compound & symmetry & measured & theory & remark & result \\
\hline
face-centered cubic elemental ruthenium & - & Ru (P63/mmc): bulk modulus 310.6 GPa (single crystal, 298 K, Reuss value from single-crystal elastic constants) & GGA-PBEsol & - & K0 343 GPa \\
Mg3FeS8 & R-3 & - & GGA-PBEsol & doubtful: the gap is so narrow that the bands may be inverted & CBM effective mass 1.40 m_0 \\